Task: estimate the mBEEF result for As$_2$PS$_3$Y$_6$ (P$\bar{1}$, no. 2).
Answer: electronic density of states near the Fermi level (within about 0.4 eV) 0.302 states/eV per atom

Task: estimate the r2SCAN+D3(BJ)-ATM result for a Cu dopant on an Ag site (Cu$_{Ag}$) in AgLa$_5$Mg$_4$ (P4/mmm, no. 123) (on 1 of 4 sublattice sites).
Answer: electronic density of states near the Fermi level (within about 0.4 eV) 0.994 states/eV per atom

Q: What does DFT-LDA give for a Sb dopant on a Sn site (Sb$_{Sn}$) in Ba$_2$Ir$_2$SiSn (P4mm, no. 99) (on 1 of 4 sublattice sites)?
A: The electronic density of states near the Fermi level (within about 0.4 eV) is 0.585 states/eV per atom.

Q: What does AM05+U give for Gd substituting for Cd in CdO (Fm-3m) (1 in 16)?
A: The electronic density of states near the Fermi level (within about 0.4 eV) is 0.039 states/eV per atom, the spin polarization near E$_F$ is 0.27 %, the total magnetization of the cell is 7.002 μ_B and the largest atomic spin magnetic moment is 6.857 μ_B.

Q: What does SG4 give for a neutral Pd-on-Sn antisite in Pd2AgSn (P4/mmm) (32-atom cell)?
A: The electronic density of states near the Fermi level (within about 0.4 eV) is 0.389 states/eV per atom.

Q: What does DFT-LDA give for Sc3Zr3MnAs2 (P31m)?
A: The electronic density of states near the Fermi level (within about 0.4 eV) is 1.099 states/eV per atom.

Task: estimate the mBEEF result for GeTe (Fmmm, no. 69).
Answer: electronic density of states near the Fermi level (within about 0.4 eV) 0.281 states/eV per atom

Q: What does HSE06 hybrid DFT give for an In dopant on a Pd site (In$_{Pd}$) (site 3 of 3) in Pd$_5$Sn (C2/m, no. 12) (on 1 of 30 sublattice sites)?
A: The electronic density of states near the Fermi level (within about 0.4 eV) is 0.368 states/eV per atom.

Task: estimate the DFT (PBEsol) result for a Mg dopant on an Ag site (Mg$_{Ag}$) (site 2 of 4) in Ag$_4$Cu$_5$ (P3m1, no. 156) (with 25% magnesium).
Answer: electronic density of states near the Fermi level (within about 0.4 eV) 0.300 states/eV per atom

Q: What does DFT-LDA give for I substituting for Te in Ir2AuTe4 (Fd-3m) (1 in 32)?
A: The electronic density of states near the Fermi level (within about 0.4 eV) is 0.386 states/eV per atom.

Q: What does rVV10 give for Se substituting for Br in HfTiBr6 (P-31m) (16.7% Se)?
A: The electronic density of states near the Fermi level (within about 0.4 eV) is 0.253 states/eV per atom, the total magnetization of the cell is 0.000 μ_B and the largest atomic spin magnetic moment is 0.000 μ_B.

Q: What does HSEsol give for a Hf dopant on a U site (Hf$_{U}$) in Si$_3$U (Pm$\bar{3}$m, no. 221) (with 25% hafnium)?
A: The electronic density of states near the Fermi level (within about 0.4 eV) is 0.444 states/eV per atom.

Q: What does HSE06 hybrid DFT give for a Ga dopant on a Zn site (Ga$_{Zn}$) (site 2 of 2) in AuSr$_2$Zn$_3$ (Fmmm, no. 69) (on 1 of 18 sublattice sites)?
A: The electronic density of states near the Fermi level (within about 0.4 eV) is 0.515 states/eV per atom.

Task: estimate the DFT (PBEsol) result for BiLa$_2$O$_2$ (I4/mmm, no. 139).
Answer: electronic density of states near the Fermi level (within about 0.4 eV) 0.171 states/eV per atom

Task: estimate the DFT (PBEsol) result for a neutral Bi vacancy (V$_{Bi}$) (site 1 of 2) in AsBi$_3$Sc$_4$ (Cmmm, no. 65) (32-atom host supercell).
Answer: electronic density of states near the Fermi level (within about 0.4 eV) 0.425 states/eV per atom

Q: What does HSE03 give for Ga$_2$HfTi$_3$ (Pmc2$_1$, no. 26)?
A: The electronic density of states near the Fermi level (within about 0.4 eV) is 0.750 states/eV per atom.